Simulation summary

When an Au substitutional on Ti in tetragonal SrTiO3 (space group I4/mcm) (charge state -3) is calculated with r2SCAN (remark: such values missed their lab check), the average change in oxygen 1s binding energy from its perfect-crystal value for 2 atoms 2.0 Å from the defect center (initial-state approximation) is 0.07 eV, the average change in oxygen 1s binding energy from its perfect-crystal value for 2 atoms 2.4 Å from the defect center (initial-state approximation) is -0.41 eV, the average change in oxygen 1s binding energy from its perfect-crystal value for 2 atoms 2.9 Å from the defect center (initial-state approximation) is -0.52 eV, the initial-state O 1s core-level binding-energy shift relative to the perfect crystal (single atom 3.4 Å from the defect center, lower value of the 2 inequivalent sites at that distance) is 0.04 eV and the initial-state ΔE_B(O 1s) w.r.t. perfect crystal (one atom at r = 3.4 Å from defect center, higher-valued of 2 site types at this r) is 0.10 eV.